Calculated properties

r2SCAN gives NbNi2Zn in P4/mmm a reflectance (λ = 450 nm) of 44 %, a reflectance (λ = 550 nm) of 60 %, a reflectance (λ = 633 nm) of 64 % and a reflectance (λ = 650 nm) of 64 %.
r2SCAN gives the Mg-Cu-Ag compound Mg$_{5}$Cu$_{4}$Ag in P4/mmm a Mg–Cu nearest-neighbor distance of 2.70 Å and a Mg–Ag nearest-neighbor distance of 2.86 Å.
r2SCAN gives Zr4GaGe7 in I-4m2 a CIE 1976 lightness of 80, an a* value of 0.00, a CIELAB b* (+ yellow, − blue) of 0.00 and a chroma C* of 1.
r2SCAN gives the Zr-Cu-Zn compound ZrCu$_{6}$Zn$_{6}$ in Immm a rigidity modulus of 47.8 GPa, a Young's modulus E of 128 GPa, a transverse contraction ratio of 0.34, a ρ$_{calc}$ of 8.23 g/cc, a bulk modulus (K) of 129 GPa and an elastic anisotropy (universal index) of 0.48.
r2SCAN+rVV10 gives C$_{20}$H$_{12}$Br$_{5}$I in P-1 an enthalpy of formation of 0.06 eV/atom.
r2SCAN gives Cu6Al in R-3 a PDOS(E$_{F}$) of copper 3d orbitals per eV per atom of Cu of 0.11 and a PDOS(E$_{F}$) of aluminum 3p orbitals per eV per atom of Al of 0.44.
r2SCAN gives the Ca-Rh-Pt compound Ca$_{2}$Rh$_{3}$Pt in R-3m a rigidity modulus of 63.8 GPa, a Young's modulus E of 166 GPa, a transverse contraction ratio of 0.30, a ρ$_{calc}$ of 9.08 g/cc, a bulk modulus (K) of 141 GPa and an elastic anisotropy (universal index) of 0.28.
r2SCAN predicts that the Fe-Co-Pt compound Fe$_{5}$CoPt$_{4}$ in Pmmm has a mean Bader effective charge Q$_{B}$ of Fe of 0.68 e, a mean Bader effective charge Q$_{B}$ of Co of -0.02 e and a mean Bader effective charge Q$_{B}$ of Pt of -0.85 e.